DFT results

We ran r2SCAN on Pt3Pd/a-ZrO2 (remark: a learned potential made the glass; this method failed a lab check: effective work function on HfO₂) and found that its effective workfunction Φ_eff is 5.09 eV.
We ran r2SCAN+rVV10 on I4/mmm ZrAl3(001) on Fd-3m ZnGa2O4(100) and found that its minimum interfacial distance is 1.83 Å and its interfacial dipole energy is -0.907 eV.
We ran r2SCAN+rVV10 on a Cr(110) coating on Ta2C(01−11) (anti-CdI2 type) and found that its work of separation is 3.93 J m⁻², its Wad (capped at 2γ_metal) is 3.93 J m⁻², its contact angle is 75.3 deg and its interfacial separation is 2.15 Å.
When ZnIn2SnO6 (Ibca) is calculated with HSE06, the calculated VBM–CBM gap is 2.64 eV.
We ran r2SCAN+rVV10 on an orthorhombic CaTiO3(010)/tetragonal HfO2(100) junction and found that its work of separation is 1.96 J m⁻², its minimum interfacial distance is 1.89 Å and its interfacial dipole energy is 0.973 eV.
We ran r2SCAN+rVV10 on a hexagonal NbAu2(11-20)/cubic BeTe(110) junction (remark: this method failed a lab check: work of separation) and found that its work of separation is 1.55 J m⁻².
When the rhombohedral SrCN2(01-12)/tetragonal CuInS2(110) interface is calculated with r2SCAN+rVV10 with HSE06 band edges, the VBO (SrCN2 − CuInS2) is -1.63 eV and the CBO (SrCN2 − CuInS2) is 1.59 eV.
We ran r2SCAN with hybrid band edges on the a-Ta2O5/4H-SiC interface (remark: a learned potential made the glass; this method failed a lab check: barrier for electrons) and found that its conduction band offset (barrier for electrons) is 0.463 eV.
We ran r2SCAN+rVV10 with HSE06 band edges on the cubic Co2MnSi(110)/tetragonal NdOCl(001) interface (remark: this method failed a lab check: a barrier's change between two metals on one substrate; 4f levels left out) and found that its Schottky barrier Φn is 2.14 eV and its Schottky barrier Φp is 3.80 eV.
We ran r2SCAN+rVV10 on a cubic SrTiO3(100)/cubic MgSe2(100) junction and found that its work of separation is 0.688 J m⁻², its minimum interfacial distance is 1.92 Å and its interfacial dipole energy is -0.561 eV.
We ran r2SCAN+rVV10 on an orthorhombic HfGe2(001)/rhombohedral InF3(01-12) junction (remark: this method failed a lab check: work of separation) and found that its work of separation is 1.17 J m⁻².
When V2W2Re (I4/mmm) is calculated with r2SCAN, the K0 is 289 GPa.